First-principles data

- WMoC (space group P21/c), (001) surface, 12.1 Å film: GGA-PBEsol surface energy per unit area 3.5 J m-2
- Co3Mn (space group Pmmm), (110)-oriented surface, thickness t = 6.1 Å: GGA-PBE surface energy per unit area 2.1 J m-2
- CuZrSiAs (space group P4/nmm), (100)-oriented surface, thickness t = 7.3 Å: GGA-PBEsol surface energy per unit area 1.8 J m-2
- Bi2Mg2Sr (space group P-3m1), (11-20)-oriented surface, thickness t = 7.2 Å: GGA-PBEsol surface energy per unit area 0.6 J m-2
- AuHf2 (space group I4/mmm), (001)-oriented surface, thickness t = 11.5 Å: PW91 (remark: doubtful: it includes the strain energy of another functional's geometry) surface energy per unit area 2.7 J m-2
- CoCuAl2 (space group Pmc21), (010) surface, 5.1 Å film: SevenNet-0 (machine-learned potential) surface energy per unit area 1.6 J m-2
- BiSnCuAu (space group P3m1), (11-20)-oriented surface, thickness t = 4.4 Å: GGA-PBE surface energy per unit area 0.5 J m-2
- CdHgZn2S4 (space group P3m1), (11-20) surface, 7.9 Å film: GGA-PBEsol surface energy per unit area 0.3 J m-2
- orthorhombic CrB, (001)-oriented surface, thickness t = 4.3 Å: LDA (remark: doubtful: it includes the strain energy of another functional's geometry) surface energy per unit area 4.5 J m-2
- WHfO4 (space group P4/mmm), (101)-oriented surface, thickness t = 5.7 Å: LDA (remark: doubtful: it includes the strain energy of another functional's geometry) surface energy per unit area 1.4 J m-2
- Ni2Mn (space group I4/mmm), (110)-oriented surface, thickness t = 7.5 Å: GGA-PBE surface energy per unit area 1.9 J m-2
- AlNi (space group R-3m), (10-10)-oriented surface, thickness t = 5.5 Å: GGA-PBE (remark: doubtful: it includes the strain energy of another functional's geometry) surface energy per unit area 1.8 J m-2
- ZnMgO2 (space group C2/m), (010)-oriented surface, thickness t = 7.5 Å: GGA-PBE (remark: doubtful: it includes the strain energy of another functional's geometry) surface energy per unit area 1.8 J m-2
- Pt2Mo-type Ni2V (space group Immm), (110)-oriented surface, thickness t = 10.3 Å: LDA surface energy per unit area 3.0 J m-2
- TiO2-B, (001)-oriented surface, thickness t = 19.0 Å: LDA surface energy per unit area 0.8 J m-2; vs experimental value: TiO2 (rutile, P42/mnm): mean surface energy 2.2 J/m² (surface enthalpy)
- NiSi (space group Pmmn), (100)-oriented surface, thickness t = 10.4 Å: GGA-PBE (remark: doubtful: it includes the strain energy of another functional's geometry) surface energy per unit area 1.5 J m-2